Relaxed structures from a DFT study of ZnEt2 adsorbed on AlN(0001), with OH on three in four of the top Al atoms and H2O on the rest

They can include metastable forms and reference structures, such as a clean host or a free molecule. Learned potentials proposed many of the starting structures, and made any amorphous part.

A slab (Al48C4H34N48O12Zn), relaxed in r2SCAN+rVV10 with the first 57 atoms held:
147
Lattice="10.7517 0 0 -5.3759 9.3113 0 0 0 35" pbc="T T F"
H 1.787 0.009 5.001
H -0.886 1.552 5
H 1.787 3.095 5.001
H 7.163 3.113 5
H 4.49 4.656 5.001
H 1.786 6.216 5.001
H 7.163 6.199 5.001
H -0.886 7.76 5.001
H 1.787 9.302 5.001
N 7.169 0.002 6.023
N 4.48 1.552 6.023
N 9.854 1.552 6.022
N 1.793 3.105 6.023
N 7.169 3.102 6.023
N -0.896 4.656 6.023
N 4.478 4.656 6.023
N -3.583 6.209 6.023
N 1.793 6.206 6.023
N -0.898 7.76 6.023
N 4.48 7.759 6.023
N -3.583 9.31 6.023
Al 3.62 0.064 6.588
Al 0.896 1.552 6.617
Al 6.199 1.552 6.587
Al 3.621 3.04 6.587
Al -1.756 3.167 6.588
Al 0.823 4.655 6.587
Al 6.272 4.655 6.618
Al -1.755 6.144 6.587
Al 3.62 6.271 6.587
Al 0.896 7.76 6.617
Al 6.199 7.759 6.587
Al 3.621 9.248 6.588
N 3.584 0 8.482
N 8.96 0 8.482
N 0.896 1.552 8.482
N 6.272 1.552 8.482
N -1.792 3.104 8.482
N 3.584 3.104 8.482
N 0.896 4.656 8.482
N 6.272 4.656 8.482
N -1.792 6.207 8.482
N 3.584 6.207 8.482
N -4.48 7.759 8.482
N 0.896 7.759 8.482
Al 1.792 0 9.071
Al 7.168 0 9.071
Al -0.896 1.552 9.071
Al 4.48 1.552 9.071
Al 1.792 3.104 9.071
Al 7.168 3.104 9.071
Al -0.896 4.656 9.071
Al 4.48 4.656 9.071
Al -3.584 6.207 9.071
Al 1.792 6.207 9.071
Al -0.896 7.759 9.071
Al 4.48 7.759 9.071
N 1.782 0.004 10.948
N 4.487 1.551 10.948
N 9.849 1.554 10.949
N 1.797 3.103 10.95
N 7.162 3.111 10.953
N -0.89 4.652 10.953
N 4.486 4.658 10.952
N 1.791 6.209 10.955
N 7.168 6.204 10.956
N -0.898 7.758 10.952
N 4.482 7.76 10.957
N 1.793 9.305 10.957
Al 3.577 0.008 11.543
Al 8.964 0 11.571
Al 0.887 1.561 11.555
Al 6.277 1.555 11.569
Al 3.595 3.103 11.568
Al 8.952 3.108 11.574
Al 0.9 4.651 11.574
Al 6.271 4.658 11.592
Al -1.791 6.196 11.565
Al 3.588 6.206 11.571
Al 0.893 7.755 11.563
Al 6.272 7.755 11.57
N 3.558 0.004 13.417
N 0.876 1.563 13.423
N 3.61 3.09 13.443
N 8.944 3.111 13.449
N -1.778 6.194 13.447
N 3.586 6.212 13.449
N 0.874 7.755 13.449
N 8.959 0 13.461
N 6.289 1.542 13.453
N 0.915 4.645 13.461
N 6.272 4.669 13.475
N -4.473 7.762 13.46
Al 1.767 0.018 13.995
Al 1.814 3.087 14.046
Al 1.798 6.201 14.046
Al -0.923 7.763 13.974
Al 1.792 9.301 14.022
Al 4.492 1.53 14.061
Al 9.842 1.566 14.052
Al 7.162 3.111 14.093
Al -0.884 4.635 14.083
Al 4.477 4.657 14.084
Al -3.571 6.212 14.081
Al 4.48 7.761 14.074
O 1.815 0.297 15.797
O 4.545 1.182 15.787
O 9.79 1.606 15.816
O 1.906 2.809 15.791
O 6.96 3.142 15.833
O -0.899 4.484 15.824
O 4.323 4.698 15.827
O 1.768 6.384 15.807
O -3.446 6.456 15.829
O -1.136 7.881 15.81
O 4.525 7.881 15.834
O 1.754 8.926 15.8
H 1.889 1.333 15.96
H 1.76 7.9 15.957
H -0.778 2.508 16.141
H -2.001 7.452 16.071
H -1.099 8.862 16.063
H 2.674 3.224 16.209
H 5.095 7.216 16.244
H 5.273 1.603 16.261
H 5.057 4.303 16.313
H -0.192 4.926 16.306
H -3.207 5.659 16.32
H 2.539 6.008 16.256
H 7.707 2.905 16.388
H -4.169 9.249 16.5
H 7.655 0.035 16.562
Zn 9.776 0.132 17.356
H 7.21 1.117 17.896
H -3.946 8.309 18.007
H 1.982 1.503 18.228
C 8.008 0.476 18.301
H 1.489 7.915 18.296
C -4.672 9.037 18.395
C 1.442 0.932 18.989
C 2.011 8.571 18.999
H 8.467 1.123 19.063
H 5.602 8.483 19.215
H 0.746 1.631 19.46
H 2.778 7.961 19.484
H 2.175 0.647 19.751
H 1.285 8.848 19.77

A slab (Al48C4H34N48O12Zn), relaxed in r2SCAN+rVV10 with the first 57 atoms held:
147
Lattice="10.7517 0 0 -5.3759 9.3113 0 0 0 35" pbc="T T F"
H 1.787 0.009 5.001
H -0.886 1.552 5
H 1.787 3.095 5.001
H 7.163 3.113 5
H 4.49 4.656 5.001
H 1.786 6.216 5.001
H 7.163 6.199 5.001
H -0.886 7.76 5.001
H 1.787 9.302 5.001
N 7.169 0.002 6.023
N 4.48 1.552 6.023
N 9.854 1.552 6.022
N 1.793 3.105 6.023
N 7.169 3.102 6.023
N -0.896 4.656 6.023
N 4.478 4.656 6.023
N -3.583 6.209 6.023
N 1.793 6.206 6.023
N -0.898 7.76 6.023
N 4.48 7.759 6.023
N -3.583 9.31 6.023
Al 3.62 0.064 6.588
Al 0.896 1.552 6.617
Al 6.199 1.552 6.587
Al 3.621 3.04 6.587
Al -1.756 3.167 6.588
Al 0.823 4.655 6.587
Al 6.272 4.655 6.618
Al -1.755 6.144 6.587
Al 3.62 6.271 6.587
Al 0.896 7.76 6.617
Al 6.199 7.759 6.587
Al 3.621 9.248 6.588
N 3.584 0 8.482
N 8.96 0 8.482
N 0.896 1.552 8.482
N 6.272 1.552 8.482
N -1.792 3.104 8.482
N 3.584 3.104 8.482
N 0.896 4.656 8.482
N 6.272 4.656 8.482
N -1.792 6.207 8.482
N 3.584 6.207 8.482
N -4.48 7.759 8.482
N 0.896 7.759 8.482
Al 1.792 0 9.071
Al 7.168 0 9.071
Al -0.896 1.552 9.071
Al 4.48 1.552 9.071
Al 1.792 3.104 9.071
Al 7.168 3.104 9.071
Al -0.896 4.656 9.071
Al 4.48 4.656 9.071
Al -3.584 6.207 9.071
Al 1.792 6.207 9.071
Al -0.896 7.759 9.071
Al 4.48 7.759 9.071
N 1.784 0.008 10.949
N 7.169 3.109 10.949
N -0.897 7.761 10.949
N -0.896 1.555 10.951
N 4.482 1.556 10.951
N 1.791 3.103 10.96
N -0.893 4.653 10.96
N 4.484 4.653 10.952
N -3.579 6.205 10.952
N 1.784 6.205 10.954
N 4.485 7.753 10.951
N 1.792 9.305 10.951
Al 3.592 9.309 11.547
Al 3.578 0.007 11.552
Al 0.889 1.558 11.585
Al 6.276 1.557 11.555
Al 3.584 3.103 11.576
Al 8.958 3.105 11.583
Al 0.895 4.65 11.593
Al 6.276 4.657 11.574
Al -1.787 6.204 11.571
Al 3.578 6.201 11.556
Al -4.47 7.759 11.562
Al 0.89 7.755 11.562
N 3.571 0.011 13.42
N 6.289 1.544 13.433
N 6.277 4.663 13.447
N 3.573 6.203 13.431
N -4.469 7.76 13.446
N 0.881 7.764 13.445
N 3.591 9.287 13.425
N 0.874 1.558 13.463
N 3.595 3.101 13.466
N 8.952 3.102 13.467
N 0.901 4.651 13.487
N -1.778 6.214 13.456
Al 4.49 1.542 14.04
Al 4.485 4.661 14.039
Al 4.494 7.744 13.99
Al -0.914 7.777 14.017
Al 1.8 9.304 13.978
Al 1.786 0.01 14.06
Al 9.836 1.538 14.074
Al 1.796 3.087 14.103
Al 7.16 3.104 14.083
Al -0.898 4.648 14.096
Al -3.574 6.213 14.067
Al 1.784 6.215 14.066
O 1.784 0.001 15.818
O 9.572 1.241 15.789
O 4.615 1.317 15.79
O 1.771 2.918 15.842
O 6.91 3.044 15.816
O -1.098 4.642 15.837
O 4.434 4.875 15.804
O -3.473 6.291 15.828
O 1.746 6.475 15.81
O 4.511 7.429 15.785
O -0.829 8.121 15.8
O 1.987 9.117 15.812
H 4.508 6.412 15.952
H -0.803 9.158 15.953
H 8.212 0.264 16.09
H -2.734 5.739 16.143
H 1.966 8.139 16.06
H 1.771 0.908 16.169
H 5.402 1.74 16.171
H 2.562 3.177 16.323
H 5.188 4.462 16.252
H -0.784 1.826 16.441
H 7.655 3.287 16.373
H -0.331 4.824 16.387
H 2.289 5.908 16.365
H 5.067 7.85 16.518
H -1.37 7.735 16.55
Zn -3.563 7.831 17.342
H 4.662 8.806 17.947
H -1.079 6.768 17.981
H 4.315 6.263 18.226
C 5.447 8.141 18.334
H -0.678 9.294 18.277
C -1.857 7.445 18.366
C 4.815 6.896 18.967
C -1.194 8.669 19.012
H -4.851 8.746 19.132
H -2.326 6.841 19.155
H 5.572 6.267 19.444
H 3.439 0 19.494
H 4.069 7.135 19.732
H -0.458 8.401 19.777

A slab (Al48C4H34N48O12Zn), relaxed in r2SCAN+rVV10 with the first 57 atoms held:
147
Lattice="10.7517 0 0 -5.3759 9.3113 0 0 0 35" pbc="T T F"
H 1.787 0.009 5.001
H -0.886 1.552 5
H 1.787 3.095 5.001
H 7.163 3.113 5
H 4.49 4.656 5.001
H 1.786 6.216 5.001
H 7.163 6.199 5.001
H -0.886 7.76 5.001
H 1.787 9.302 5.001
N 7.169 0.002 6.023
N 4.48 1.552 6.023
N 9.854 1.552 6.022
N 1.793 3.105 6.023
N 7.169 3.102 6.023
N -0.896 4.656 6.023
N 4.478 4.656 6.023
N -3.583 6.209 6.023
N 1.793 6.206 6.023
N -0.898 7.76 6.023
N 4.48 7.759 6.023
N -3.583 9.31 6.023
Al 3.62 0.064 6.588
Al 0.896 1.552 6.617
Al 6.199 1.552 6.587
Al 3.621 3.04 6.587
Al -1.756 3.167 6.588
Al 0.823 4.655 6.587
Al 6.272 4.655 6.618
Al -1.755 6.144 6.587
Al 3.62 6.271 6.587
Al 0.896 7.76 6.617
Al 6.199 7.759 6.587
Al 3.621 9.248 6.588
N 3.584 0 8.482
N 8.96 0 8.482
N 0.896 1.552 8.482
N 6.272 1.552 8.482
N -1.792 3.104 8.482
N 3.584 3.104 8.482
N 0.896 4.656 8.482
N 6.272 4.656 8.482
N -1.792 6.207 8.482
N 3.584 6.207 8.482
N -4.48 7.759 8.482
N 0.896 7.759 8.482
Al 1.792 0 9.071
Al 7.168 0 9.071
Al -0.896 1.552 9.071
Al 4.48 1.552 9.071
Al 1.792 3.104 9.071
Al 7.168 3.104 9.071
Al -0.896 4.656 9.071
Al 4.48 4.656 9.071
Al -3.584 6.207 9.071
Al 1.792 6.207 9.071
Al -0.896 7.759 9.071
Al 4.48 7.759 9.071
N 1.782 0.004 10.948
N 4.487 1.552 10.948
N 9.849 1.555 10.949
N 1.797 3.103 10.95
N 7.162 3.111 10.953
N -0.89 4.652 10.953
N 4.486 4.658 10.953
N 1.791 6.208 10.955
N 7.168 6.204 10.955
N -0.898 7.758 10.951
N 4.482 7.76 10.956
N 1.792 9.305 10.956
Al 3.578 0.008 11.542
Al 8.964 0 11.571
Al 0.886 1.561 11.555
Al 6.278 1.555 11.569
Al 3.594 3.103 11.57
Al 8.952 3.108 11.574
Al 0.901 4.651 11.575
Al 6.27 4.658 11.591
Al -1.791 6.195 11.565
Al 3.588 6.207 11.573
Al 0.893 7.755 11.562
Al 6.272 7.755 11.569
N 3.56 0.005 13.415
N 0.874 1.563 13.423
N 3.609 3.091 13.446
N 8.944 3.112 13.448
N -1.778 6.194 13.447
N 0.874 7.753 13.448
N 8.959 0 13.46
N 6.289 1.543 13.452
N 0.917 4.643 13.463
N 6.272 4.67 13.475
N 3.587 6.214 13.452
N -4.474 7.761 13.459
Al 1.768 0.018 13.985
Al 1.813 3.084 14.05
Al 1.798 6.201 14.047
Al -0.922 7.762 13.973
Al 1.792 9.3 14.019
Al 4.493 1.531 14.06
Al 9.839 1.566 14.055
Al 7.162 3.112 14.092
Al -0.884 4.636 14.083
Al 4.476 4.659 14.085
Al -3.571 6.212 14.081
Al 4.481 7.763 14.08
O 1.818 0.287 15.79
O 4.544 1.183 15.787
O 9.776 1.608 15.818
O 1.904 2.788 15.795
O 6.958 3.151 15.831
O -0.898 4.487 15.824
O 4.323 4.703 15.828
O 1.768 6.381 15.807
O -3.444 6.455 15.829
O -1.136 7.879 15.809
O 4.532 7.903 15.839
O 1.752 8.924 15.794
H 1.883 1.329 15.964
H 1.759 7.9 15.954
H -0.788 2.51 16.141
H -2.002 7.449 16.071
H -1.1 8.858 16.064
H 2.672 3.196 16.219
H 5.272 1.603 16.261
H 5.056 4.308 16.313
H -0.194 4.934 16.305
H -3.206 5.657 16.318
H 2.539 6.004 16.256
H 5.079 7.225 16.259
H 7.701 2.9 16.387
H -4.193 9.23 16.445
H 7.644 0.037 16.562
Zn 9.743 0.16 17.398
H 7.184 1.178 17.841
H -4.042 8.334 18.046
C 7.942 0.515 18.284
H 1.372 7.985 18.257
C -4.691 9.137 18.426
H 1.32 0.719 18.471
C 1.873 8.643 18.973
H 8.391 1.154 19.058
H 2.594 8.026 19.514
H 1.114 8.96 19.694
H 5.089 7.813 19.874
C 5.65 8.751 19.857
H 10.384 0.198 20.313
H -4.238 8.62 20.518

A slab (Al48C4H34N48O12Zn), relaxed in r2SCAN+rVV10 with the first 57 atoms held:
147
Lattice="10.7517 0 0 -5.3759 9.3113 0 0 0 35" pbc="T T F"
H 1.787 0.009 5.001
H -0.886 1.552 5
H 1.787 3.095 5.001
H 7.163 3.113 5
H 4.49 4.656 5.001
H 1.786 6.216 5.001
H 7.163 6.199 5.001
H -0.886 7.76 5.001
H 1.787 9.302 5.001
N 7.169 0.002 6.023
N 4.48 1.552 6.023
N 9.854 1.552 6.022
N 1.793 3.105 6.023
N 7.169 3.102 6.023
N -0.896 4.656 6.023
N 4.478 4.656 6.023
N -3.583 6.209 6.023
N 1.793 6.206 6.023
N -0.898 7.76 6.023
N 4.48 7.759 6.023
N -3.583 9.31 6.023
Al 3.62 0.064 6.588
Al 0.896 1.552 6.617
Al 6.199 1.552 6.587
Al 3.621 3.04 6.587
Al -1.756 3.167 6.588
Al 0.823 4.655 6.587
Al 6.272 4.655 6.618
Al -1.755 6.144 6.587
Al 3.62 6.271 6.587
Al 0.896 7.76 6.617
Al 6.199 7.759 6.587
Al 3.621 9.248 6.588
N 3.584 0 8.482
N 8.96 0 8.482
N 0.896 1.552 8.482
N 6.272 1.552 8.482
N -1.792 3.104 8.482
N 3.584 3.104 8.482
N 0.896 4.656 8.482
N 6.272 4.656 8.482
N -1.792 6.207 8.482
N 3.584 6.207 8.482
N -4.48 7.759 8.482
N 0.896 7.759 8.482
Al 1.792 0 9.071
Al 7.168 0 9.071
Al -0.896 1.552 9.071
Al 4.48 1.552 9.071
Al 1.792 3.104 9.071
Al 7.168 3.104 9.071
Al -0.896 4.656 9.071
Al 4.48 4.656 9.071
Al -3.584 6.207 9.071
Al 1.792 6.207 9.071
Al -0.896 7.759 9.071
Al 4.48 7.759 9.071
N 1.782 0.008 10.948
N 9.848 1.557 10.946
N 7.172 6.198 10.946
N 4.484 7.756 10.946
N 4.485 1.553 10.955
N 1.798 3.104 10.957
N 7.162 3.109 10.952
N -0.883 4.651 10.953
N 4.481 4.654 10.953
N 1.788 6.212 10.961
N -0.897 7.761 10.955
N 1.79 9.305 10.957
Al 3.576 0.009 11.548
Al -4.475 7.749 11.549
Al 0.881 1.565 11.559
Al 6.276 1.555 11.571
Al 3.591 3.102 11.588
Al 8.953 3.112 11.572
Al 0.904 4.652 11.592
Al 6.268 4.658 11.582
Al -1.787 6.193 11.559
Al 3.588 6.207 11.568
Al 0.891 7.759 11.572
Al 3.592 9.307 11.556
N 3.552 0.005 13.429
N 0.858 1.562 13.428
N 8.942 3.123 13.447
N -1.773 6.189 13.434
N 3.591 6.216 13.44
N -4.458 7.748 13.422
N 3.593 9.296 13.432
N 6.289 1.54 13.459
N 3.605 3.088 13.477
N 0.926 4.65 13.49
N 6.265 4.67 13.458
N 0.87 7.769 13.472
Al 1.755 0.011 13.964
Al -0.932 7.756 13.983
Al 1.81 9.306 14.006
Al 4.492 1.524 14.082
Al 9.814 1.562 14.052
Al 1.804 3.07 14.086
Al 7.155 3.121 14.079
Al -0.883 4.64 14.096
Al 4.477 4.669 14.086
Al -3.568 6.204 14.062
Al 1.811 6.219 14.06
Al 4.504 7.753 14.056
O 1.512 0.063 15.797
O 4.52 1.12 15.796
O 9.553 1.484 15.787
O 1.781 2.708 15.81
O 6.903 3.241 15.804
O 4.351 4.812 15.829
O -3.38 6.387 15.816
O 1.868 6.487 15.805
O -1.203 7.806 15.807
O 4.697 7.906 15.807
O 1.998 9.058 15.837
O -0.861 4.56 15.852
H -2.071 7.305 16.026
H 1.997 8.042 16.022
H -4.731 8.892 16.024
H 8.225 0.14 16.148
H 1.502 1.028 16.07
H -1.199 8.762 16.101
H -0.958 2.306 16.237
H -0.047 4.905 16.241
H 4.92 7.067 16.232
H 5.201 1.552 16.324
H 2.501 3.065 16.34
H 5.052 4.354 16.309
H -3.199 5.552 16.268
H 2.587 6.022 16.257
H 7.527 2.827 16.405
H 1.314 4.759 17.809
H 0.444 7.158 18.038
H 8.054 1.837 18.055
H 7.173 4.301 18.076
Zn -1.095 4.483 18.562
C 0.745 5.09 18.685
C 7.833 3.888 18.845
C 7.654 2.364 18.927
C 0.889 6.607 18.87
H 1.938 6.916 18.935
H 6.602 2.074 19.025
H 1.203 4.57 19.535
H 8.181 1.948 19.789
H 7.495 4.337 19.786
H 0.4 6.947 19.786

A slab (Al48C4H34N48O12Zn), relaxed in r2SCAN+rVV10 with the first 57 atoms held:
147
Lattice="10.7517 0 0 -5.3759 9.3113 0 0 0 35" pbc="T T F"
H 1.787 0.009 5.001
H -0.886 1.552 5
H 1.787 3.095 5.001
H 7.163 3.113 5
H 4.49 4.656 5.001
H 1.786 6.216 5.001
H 7.163 6.199 5.001
H -0.886 7.76 5.001
H 1.787 9.302 5.001
N 7.169 0.002 6.023
N 4.48 1.552 6.023
N 9.854 1.552 6.022
N 1.793 3.105 6.023
N 7.169 3.102 6.023
N -0.896 4.656 6.023
N 4.478 4.656 6.023
N -3.583 6.209 6.023
N 1.793 6.206 6.023
N -0.898 7.76 6.023
N 4.48 7.759 6.023
N -3.583 9.31 6.023
Al 3.62 0.064 6.588
Al 0.896 1.552 6.617
Al 6.199 1.552 6.587
Al 3.621 3.04 6.587
Al -1.756 3.167 6.588
Al 0.823 4.655 6.587
Al 6.272 4.655 6.618
Al -1.755 6.144 6.587
Al 3.62 6.271 6.587
Al 0.896 7.76 6.617
Al 6.199 7.759 6.587
Al 3.621 9.248 6.588
N 3.584 0 8.482
N 8.96 0 8.482
N 0.896 1.552 8.482
N 6.272 1.552 8.482
N -1.792 3.104 8.482
N 3.584 3.104 8.482
N 0.896 4.656 8.482
N 6.272 4.656 8.482
N -1.792 6.207 8.482
N 3.584 6.207 8.482
N -4.48 7.759 8.482
N 0.896 7.759 8.482
Al 1.792 0 9.071
Al 7.168 0 9.071
Al -0.896 1.552 9.071
Al 4.48 1.552 9.071
Al 1.792 3.104 9.071
Al 7.168 3.104 9.071
Al -0.896 4.656 9.071
Al 4.48 4.656 9.071
Al -3.584 6.207 9.071
Al 1.792 6.207 9.071
Al -0.896 7.759 9.071
Al 4.48 7.759 9.071
N 1.785 -0.001 10.964
N -0.9 1.562 10.966
N 4.483 1.559 10.97
N 1.804 3.102 10.968
N 7.165 3.109 10.979
N -0.893 4.653 10.969
N 4.488 4.652 10.974
N 1.784 6.208 10.969
N 7.167 6.196 10.973
N -0.894 7.758 10.971
N 4.48 7.76 10.972
N 1.787 9.306 10.967
Al 3.584 0.009 11.533
Al 8.955 0.008 11.538
Al 0.895 1.56 11.54
Al 3.579 6.199 11.541
Al 6.276 7.748 11.543
Al 6.272 1.552 11.567
Al -1.797 3.115 11.569
Al 3.594 3.106 11.587
Al 0.899 4.645 11.559
Al 6.27 4.653 11.596
Al -1.791 6.199 11.554
Al 0.896 7.759 11.564
N 3.567 0.004 13.422
N 8.96 0.009 13.437
N 0.892 1.551 13.421
N 3.573 6.214 13.429
N 6.281 1.537 13.466
N -1.792 3.123 13.487
N 3.605 3.107 13.514
N 0.905 4.631 13.459
N 6.271 4.656 13.515
N -1.781 6.198 13.456
N 6.272 7.747 13.459
N 0.885 7.759 13.479
Al 1.781 0.001 13.945
Al 4.472 7.762 13.932
Al -0.892 1.556 14.005
Al -0.88 4.66 14.049
Al 1.793 6.196 14.023
Al -0.915 7.766 13.968
Al 1.802 9.304 14.049
Al 4.492 1.53 14.081
Al 1.801 3.075 14.064
Al 7.163 3.089 14.077
Al 4.473 4.683 14.102
Al -3.565 6.201 14.089
O 1.71 0.134 15.816
O 4.443 1.099 15.799
O 9.864 1.489 15.783
O 1.705 2.704 15.824
O 4.325 5.127 15.84
O 1.658 6.118 15.806
O -3.279 6.392 15.821
O 4.399 7.718 15.809
O -1.116 7.871 15.808
O 2.08 9.166 15.834
O 7.257 2.947 15.859
O -0.511 4.894 15.856
H 1.76 1.145 16.016
H 0.429 5.367 15.96
H -1.159 8.864 16.048
H 4.365 6.726 16.065
H -1.954 7.375 16.072
H 3.558 8.172 16.088
H -0.175 2.019 16.175
H 2.414 5.657 16.211
H -4.471 9.087 16.229
H 1.394 8.692 16.326
H 2.354 3.11 16.42
H 6.503 3.306 16.38
H 4.736 1.71 16.496
H 4.673 4.535 16.542
H 6.849 6.09 16.492
Zn 8.159 1.52 16.97
H -2.073 4.321 17.05
C -1.011 4.51 17.169
H -0.51 3.578 17.447
H -1.292 6.485 18.011
C -0.739 5.568 18.209
H 0.323 5.808 18.274
H 4.828 9.135 18.543
H 0.02 1.486 18.63
C 8.598 1.279 18.86
C 10.036 0.785 19.043
H -1.058 5.179 19.178
H 7.9 0.57 19.314
H 8.451 2.221 19.399
H 10.303 0.642 20.096

A slab (Al48C4H34N48O12Zn), relaxed in r2SCAN+rVV10 with the first 57 atoms held:
147
Lattice="10.7517 0 0 -5.3759 9.3113 0 0 0 35" pbc="T T F"
H 1.787 0.009 5.001
H -0.886 1.552 5
H 1.787 3.095 5.001
H 7.163 3.113 5
H 4.49 4.656 5.001
H 1.786 6.216 5.001
H 7.163 6.199 5.001
H -0.886 7.76 5.001
H 1.787 9.302 5.001
N 7.169 0.002 6.023
N 4.48 1.552 6.023
N 9.854 1.552 6.022
N 1.793 3.105 6.023
N 7.169 3.102 6.023
N -0.896 4.656 6.023
N 4.478 4.656 6.023
N -3.583 6.209 6.023
N 1.793 6.206 6.023
N -0.898 7.76 6.023
N 4.48 7.759 6.023
N -3.583 9.31 6.023
Al 3.62 0.064 6.588
Al 0.896 1.552 6.617
Al 6.199 1.552 6.587
Al 3.621 3.04 6.587
Al -1.756 3.167 6.588
Al 0.823 4.655 6.587
Al 6.272 4.655 6.618
Al -1.755 6.144 6.587
Al 3.62 6.271 6.587
Al 0.896 7.76 6.617
Al 6.199 7.759 6.587
Al 3.621 9.248 6.588
N 3.584 0 8.482
N 8.96 0 8.482
N 0.896 1.552 8.482
N 6.272 1.552 8.482
N -1.792 3.104 8.482
N 3.584 3.104 8.482
N 0.896 4.656 8.482
N 6.272 4.656 8.482
N -1.792 6.207 8.482
N 3.584 6.207 8.482
N -4.48 7.759 8.482
N 0.896 7.759 8.482
Al 1.792 0 9.071
Al 7.168 0 9.071
Al -0.896 1.552 9.071
Al 4.48 1.552 9.071
Al 1.792 3.104 9.071
Al 7.168 3.104 9.071
Al -0.896 4.656 9.071
Al 4.48 4.656 9.071
Al -3.584 6.207 9.071
Al 1.792 6.207 9.071
Al -0.896 7.759 9.071
Al 4.48 7.759 9.071
N 1.785 -0.001 10.966
N -0.899 1.562 10.968
N 4.483 1.559 10.973
N 1.805 3.102 10.97
N 7.165 3.109 10.982
N -0.893 4.653 10.972
N 4.488 4.652 10.977
N 1.783 6.209 10.971
N 7.167 6.196 10.976
N -0.894 7.758 10.974
N 4.479 7.76 10.973
N 1.786 9.307 10.97
Al 3.584 0.009 11.531
Al 8.955 0.008 11.535
Al 0.895 1.561 11.537
Al 3.578 6.199 11.537
Al 6.276 7.749 11.54
Al 6.272 1.552 11.566
Al -1.797 3.115 11.566
Al 3.595 3.106 11.585
Al 0.899 4.645 11.556
Al 6.27 4.653 11.595
Al -1.791 6.199 11.553
Al 0.895 7.76 11.563
N 3.567 0.003 13.421
N 8.959 0.01 13.436
N 0.893 1.552 13.418
N 3.571 6.215 13.426
N 6.281 1.538 13.467
N -1.791 3.122 13.485
N 3.606 3.108 13.514
N 0.905 4.63 13.456
N 6.272 4.656 13.516
N -1.782 6.197 13.458
N 6.271 7.748 13.457
N 0.883 7.759 13.481
Al 1.781 0.001 13.939
Al 4.47 7.763 13.925
Al -0.891 1.556 13.999
Al -0.879 4.658 14.043
Al 1.792 6.196 14.018
Al -0.917 7.766 13.968
Al 1.802 9.304 14.045
Al 4.492 1.529 14.077
Al 1.803 3.075 14.059
Al 7.166 3.09 14.077
Al 4.472 4.686 14.096
Al -3.567 6.203 14.084
O 1.709 0.138 15.812
O 4.444 1.102 15.797
O 9.875 1.486 15.778
O 1.717 2.704 15.82
O 4.322 5.129 15.834
O 1.662 6.104 15.802
O -3.293 6.403 15.818
O 4.395 7.71 15.804
O -1.122 7.879 15.81
O 2.082 9.169 15.83
O 7.273 2.954 15.857
O -0.5 4.87 15.85
H 1.764 1.15 16.005
H 0.442 5.342 15.956
H -1.161 8.877 16.043
H 4.359 6.714 16.051
H -1.963 7.391 16.075
H 3.555 8.166 16.081
H -0.165 2.022 16.165
H 2.426 5.648 16.195
H -4.482 9.106 16.217
H 1.391 8.708 16.326
H 2.38 3.096 16.41
H 6.501 3.282 16.381
H 4.726 1.726 16.488
H 4.68 4.525 16.527
H 6.825 6.104 16.48
Zn 8.165 1.532 16.962
H -2.129 4.561 17.057
C -1.048 4.549 17.161
H -0.731 3.534 17.413
H -0.875 6.537 17.995
C -0.567 5.516 18.213
H 0.519 5.495 18.313
H 4.858 9.141 18.493
H 0.017 1.499 18.634
C 8.599 1.242 18.845
C 10.046 0.77 19.022
H -0.999 5.22 19.171
H 7.913 0.505 19.273
H 8.431 2.162 19.415
H 10.31 0.599 20.071
